Calculated properties

Q: What does LAK on r2SCAN geometries give for an O atom (bonded to 2 In and 1 Ga; 2.76 Å from the defect) at an O vacancy holding two H (charge +2; as one H on metal and a hydroxyl; the missing O was bonded to 3 In; nearest metals In at 1.8 Å, In at 2.3 Å, In at 2.3 Å, In at 3.2 Å and In at 3.6 Å) in amorphous In-Ga-Zn oxide (In:Ga:Zn = 10:1:1) (remark: such values missed their lab check; a learned potential made the glass)?
A: The quadrupole coupling C_Q of ¹⁷O is 5.74 MHz.

Task: estimate the HSE06 on r2SCAN geometries result for an In atom (bonded to 5 O; 2.53 Å from the defect) at interstitial H (charge +1; as a hydroxyl; nearest metals Zn at 2.3 Å, Zn at 2.4 Å, Zn at 2.4 Å, In at 2.5 Å and Ga at 3.0 Å) in amorphous indium gallium zinc oxide with an atomic ratio of In:Ga:Zn = 4:2:3 (remark: such values missed their lab check, which had only other elements; a learned potential made the glass).
Answer: quadrupole coupling C_Q of ¹¹⁵In -169 MHz

Task: estimate the ωB97M(2)//PBE0-D3(BJ) result for gaseous TiCl4 (partial pressure 10 Pa in 100 Pa of N2) (remark: not checked against measurements).
Answer: log10 of the equilibrium fraction of formula units that are monomers (100 °C) 0.0, log10 of the equilibrium fraction of formula units that are monomers (200 °C) 0.0, log10 of the equilibrium fraction of formula units that are monomers (300 °C) 0.0 and log10 of the equilibrium fraction of formula units that are monomers (400 °C) 0.0

Task: estimate the PBEsol ΔSCF on r2SCAN+rVV10 geometries result for an N atom (bonded to 2 C and Ti, and to Mg of the surface; N-C 1.46 Å, N-Ti 1.96 Å, N-surface Mg 2.36 Å) of intact adsorbed Ti(NMe2)4 on clean (100)-oriented MgO surface (adsorbate coverage of 0.71 per nm²) (remark: not checked against measurements).
Answer: core-level N 1s binding-energy shift (relative to N bonded to 2 C and Ti in gaseous Ti(NMe2)4) -0.05 eV

Task: estimate the RPBE//rev-vdW-DF2 result for SiCl2(CH3)2 adsorbed on W(110) (remark: the same calculation in rev-vdW-DF2 missed its lab check).
Answer: adsorption energy (negative if bound) 0.36 eV and formation energy (against CH4(g), SiH4(g), HCl(g) and H2(g)) -0.65 eV

Task: estimate the DFT (PBEsol) result for Cl in an interstitial position in 3C-silicon carbide [No. 216] (charge state +1) (remark: from a small supercell, whose images affect the defect strongly).
Answer: distance from Cl to C (the nearest C) 1.67 Å, stretching force constant between Cl and C (the nearest C) 23.5 eV/Å², distance from Cl to Si (the nearest Si) 1.95 Å, stretching force constant between Cl and Si (the nearest Si) 23.0 eV/Å², distance from Cl to C (the 2nd nearest C) 2.21 Å and stretching force constant between Cl and C (the 2nd nearest C) 6.7 eV/Å²

Q: What does RPBE-D3//r2SCAN+rVV10 give for SOCl2 on the hydroxylated (-111) facet of monoclinic-phase HfO2 bearing both terminal (2.3 nm⁻²) and bridging (2.3 nm⁻²) OH (coverage 0.76 per nm², reacted: split into SOCl (on Hf and O) and Cl (on Hf), 1 S-Cl bond opened) (remark: not checked against measurements; other products may be lower)?
A: The reactive adsorption energy from the gas (negative if exothermic) is -1.89 eV.

Q: What does r2SCAN+rVV10 give for benzene adsorbed on diamond(100)-(2×1), with one H on each dimer atom (non-dissociative adsorption, θ = 0.99 nm⁻²) (remark: not checked against measurements)?
A: The adsorption energy (negative if bound) is -0.40 eV.

Q: What does CCSD(T)//ωB97X-D3(BJ) give for the gas-phase DEA channel SnH2(thf) + e⁻ → SnH(thf)⁻ (weakly bound fragment complex) + H (thf: tetrahydrofuran) (remark: not checked against measurements)?
A: The thermochemical threshold energy at 0 K is 1.86 eV.

Task: estimate the DFT (LDA) result for monoclinic (P21/c) ZrO2 with Ba on 3.12% of the cation sites and compensating vacancies on 1.56% of the O sites (clamped to the polar phase's (001) plane at +3% biaxial strain, in its own lowest orientation, one quasi-random Zr31BaO63 cell) (remark: not checked against measurements).
Answer: shortest edge of the pseudocubic cell 5.079 Å, middle edge of the pseudocubic cell 5.168 Å and longest edge of the pseudocubic cell 5.389 Å

Task: estimate the ωB97M-V without VV10//ωB97X-D3(BJ) result for gaseous SiHFCl (name: chlorofluorosilyl radical).
Answer: dipole moment 1.26 D

Q: What does DFT (r2SCAN) give for a free-standing 1.48 nm thick (110) film of IrAl [No. 221] (number of atomic layers N = 7) (remark: this method missed its lab check on elements' work functions)?
A: The work function is 5.11 eV.